AMSET without the carriers' screening of phonons (r²SCAN's bands fitted to HSE06's, with spin-orbit coupling) gives Li5SrMgBi2Sb (space group #160) (temperature: 600, bands: hse06, carriers: electrons, doping: 19) a Seebeck coefficient calculated with AMSET at 600 K and an electron concentration of 10¹⁹ cm⁻³ of -440 uV/K, a peak n-type thermoelectric power factor S²σ at 600 K from AMSET of 25.1 μW/(cm K²), a (S²σ)_max along the best-performing axis (n-type, T = 600 K, AMSET) of 36.2 μW/(cm K²), an n-type power factor anisotropy at 600 K (AMSET, best-axis peak over worst-axis value at the same doping) of 12.4 and a maximum figure of merit zT under electron doping at 600 K using an assumed lattice thermal conductivity of 0.96.